First-principles data

crystal & space group & functional & remark & formation energy [eV/atom] & experiment \\
\hline
Sc2YN3 & P-3m1 & DFT (PBE) & - & -1.81 & - \\
chalcopyrite CuInSe2 & I-42d & DFT (PBEsol) & doubtful: it includes the strain energy of another functional's geometry & -0.36 & formation enthalpy = -200 kJ/mol \\
K2ClBr & R-3m & WC & - & -2.08 & - \\
trigonal platinum palladium nickel silicide PtPdNi$_2$Si$_2$ & P3m1, No. 156 & PET-OMat-S (machine-learned potential) & - & -0.47 & - \\
orthorhombic aluminum tantalum carbide AlTa$_2$C$_3$ & Cmcm, No. 63 & r2SCAN+rVV10 & doubtful: it includes the strain energy of another functional's geometry & -0.45 & - \\
hexagonal vanadium diboride & P6$_3$/mmc, No. 194 & DFT (PBE) & - & -0.64 & VB2 (hexagonal, P6/mmm): formation enthalpy = -203.9 kJ/mol \\
hexagonal molybdenum rhenium sulfide MoReS$_4$ & P$\bar{6}$m2, No. 187 & DFT-LDA & doubtful: it includes the strain energy of another functional's geometry & -0.84 & - \\
triclinic silver palladium vanadium fluoride AgPdV$_2$F$_{11}$ & P$\bar{1}$, No. 2 & PBE+U & - & -2.42 & - \\
rhombohedral cadmium chloride & R$\bar{3}$m, No. 166 & PET-MAD-S 1.6+D3(BJ) (machine-learned potential) & - & -1.42 & formation enthalpy = -1.353 eV/atom (298 K) \\
hexagonal molybdenum diboride & P6$_3$/mmc, No. 194 & PW91 & doubtful: it includes the strain energy of another functional's geometry & -0.43 & MoB2 (hexagonal, P6/mmm): formation enthalpy = -0.333 eV/atom (298 K) \\
monoclinic manganese metavanadate & C2/c, No. 15 & PBE+U & - & -2.33 & MnV2O6 (C2/m): formation enthalpy = -477.9 kcal/mol (powder, 298.15 K, from the elements, solution calorimetry) \\
hexagonal germanium selenide & P6$_3$mc, No. 186 & rev-vdW-DF2 & - & -0.10 & GeSe (Pnma): formation enthalpy = -50.3 kJ/mol (298.15 K, fluorine combustion calorimetry) \\